DFT results

- a-InGaZnO4, O atom (neighbours Zn at 2.01 Å (which has 5 O), In at 2.08 Å (5 O), In at 2.16 Å (5 O), Ga at 2.16 Å (4 O); 2.57 Å from the defect) at an O vacancy holding one H (charge +1; as H on metal; the missing O was bonded to 1 In, 2 Ga and 1 Zn; nearest metals Ga at 1.9 Å, Zn at 2.1 Å, In at 2.3 Å, Ga at 2.5 Å and Ga at 2.9 Å): LAK ΔSCF on r2SCAN geometries (remark: not checked against measurements; a learned potential made the glass; without the cell's charged background, about 0.2 eV higher per unit of positive charge) core-level O 1s binding-energy shift (relative to its element's mean in the defect-free film) -0.12 eV
- amorphous SiO2 surface at a coverage of 4.1 OH per nm², O atom (in C4H11O3Si; bonded to C and Si; accepting an H bond from O) of the adsorbed product of the step O-Si(OEt)3* + H2O → O-Si(OH)(OEt)2* + EtOH (earlier: Si(OEt)4 binds at O-H and loses OEt as EtOH), at a coverage of 0.69/nm²: r2SCAN ΔSCF on r2SCAN+rVV10 geometries (remark: not checked against measurements; one small patch, and a learned potential made the glass; the surface is metastable, as it has a lower form; the product may have lower forms) core-level O 1s binding-energy shift (relative to O bonded to C and Si in gaseous Si(OEt)4) 0.53 eV, initial-state part of the O 1s shift (relative to O bonded to C and Si in gaseous Si(OEt)4) 1.12 eV, final-state (screening) part of the O 1s shift (relative to O bonded to C and Si in gaseous Si(OEt)4) -0.59 eV
- monoclinic HfO2, Hf-site Mo, charge +2, atom: O with 1 Mo at 1.85 Å and 2 Hf at 2.21 to 2.28 Å, 1.8 Å from the defect: HSE06 ΔSCF on r2SCAN geometries (remark: such values missed their lab check) core-level O 1s binding-energy shift (relative to the same site in the perfect crystal) 1.47 eV, core-level O 1s binding-energy shift (relative to the mean over O's sites in the perfect crystal) 1.21 eV
- cubic In2O3, O-site S, charge 0, atom: O with 4 In at 2.15 to 2.23 Å, 2.9 Å from the defect: HSE06 ΔSCF on r2SCAN geometries (remark: such values missed their lab check) core-level O 1s binding-energy shift (relative to the perfect crystal) -0.22 eV
- nitrided SiO2 on Si0.75Ge0.25(110) strained to Si, O atom (bonded to 2 Si at 1.64 to 1.65 Å with an angle of 127°; 6.1 Å into the amorphous SiO2 from the interface) in a stack: PBEsol ΔSCF on HSE06 geometries (remark: atoms' shifts narrowly missed their lab check; one small model of the interface) core-level O 1s binding-energy shift (relative to the mean line inside the amorphous SiO2) 0.01 eV, initial-state part of the O 1s shift (relative to the mean line inside the amorphous SiO2) 0.08 eV, final-state (screening) part of the O 1s shift (relative to the mean line inside the amorphous SiO2) -0.07 eV
- SiO2 on Si(110), O atom (bonded to 2 Si at 1.61 Å with an angle of 152°; 2.2 Å from the defect's centre; 2.2 Å into the amorphous SiO2 from the interface) at an O vacancy (charge 0; 0.2 Å into the amorphous SiO2 from the interface) in a stack: HSE06 ΔSCF (remark: atoms' shifts narrowly missed their lab check; one small model of the interface) core-level O 1s binding-energy shift (relative to the same atom without the defect) -0.11 eV